Formula; System; Method; Remark; Result
uncoated ZrN(100) substrate; ordered monolayer of the thiol C4H10S (R-SH → RS* + ½ H2, R = butyl); rev-vdW-DF2; this kind of calculation missed its lab check; packing density with the lowest energy per molecule (out of 3.18, 3.82 and 4.77) 3.18 molecules/nm²
initially bare diamond(100), with symmetric dimers (2×1), after adsorbing 4.0 HF per nm²; 1.01 nm² cell; HSE06//r2SCAN+rVV10; "r2SCAN+rVV10 missed its lab check on level shifts; r2SCAN+rVV10's magnetism here may be an artefact"; shift of the vacuum level from the unmodified surface (against the potential deep in the slab) -0.17 eV
amorphous indium zinc oxide with an atomic In:Zn ratio of 1:2; "O atom (bonded to 4 Zn; 2.78 Å from the defect) at an O vacancy (charge +2; the missing O was bonded to 2 In and 2 Zn; nearest metals Zn at 2.2 Å, Zn at 2.7 Å, In at 2.8 Å, In at 3.0 Å and Zn at 3.1 Å)"; DFT-r2SCAN; "such values missed their lab check; a learned potential made the glass"; "quadrupole coupling C_Q of ¹⁷O 3.50 MHz; field-gradient asymmetry η 0.73"
amorphous indium zinc oxide with an atomic In:Zn ratio of 1:5; "O atom (bonded to 4 Zn; 2.69 Å from the defect) at interstitial H (charge -1; as H on metal; nearest metals Zn at 1.6 Å, Zn at 1.9 Å, Zn at 2.1 Å, Zn at 3.0 Å and Zn at 3.1 Å)"; DFT-r2SCAN; "such values missed their lab check; a learned potential made the glass; usually not the lowest form at this charge"; "quadrupole coupling C_Q of ¹⁷O 2.31 MHz; field-gradient asymmetry η 0.33"
α-Ga₂O₃ (R-3c) with a 6.25% Ta fraction on the Ga sublattice (2.6×10²¹ cm⁻³); neutral dopants on a regular lattice, r2SCAN cell of the dopant-free crystal, SOC off; HSE06 on r2SCAN geometries; "not checked against measurements; one dopant per cell can't show mixed charge states; dopant states pin the Fermi level, so the carrier count is an estimate"; number of free electrons per dopant 0.09
gaseous Mg(tBu)Cl; name: (tert-butyl)chloromagnesium; binary-encounter-Bethe (BEB) theory on G0W0 levels//ωB97X-D3(BJ); this method missed its lab check; peak total electron-impact ionization cross section 18.5 Å²
reaction SiH3CH3* → CH3* + SiH3* on Si-terminated PtSi(011) (axes b < a < c) precovered with 6.3 Cl per nm²; surface cell area 1.58 nm²; harmonic transition-state theory on r2SCAN+rVV10//rev-vdW-DF2; "the same calculation in rev-vdW-DF2 missed its lab check on clean surfaces' barriers; only an estimate, as no saddle converged"; log10 of the reaction probability per collision from the gas (300 °C, if the layer doesn't block it) -21.9
the gas-phase protolysis MoClF5 + HCl → MoCl2F4 + HF; -; transition-state theory with Eckart tunneling on r2SCAN-D4//ωB97X-D3(BJ); the same calculation in ωB97M-V missed its lab check on rates; "log10 of the rate constant in cm³ molecule⁻¹ s⁻¹ (100 °C, high-pressure limit) -24.8; log10 of the rate constant in cm³ molecule⁻¹ s⁻¹ (200 °C, high-pressure limit) -22.3; log10 of the rate constant in cm³ molecule⁻¹ s⁻¹ (300 °C, high-pressure limit) -20.7; log10 of the rate constant in cm³ molecule⁻¹ s⁻¹ (400 °C, high-pressure limit) -19.6"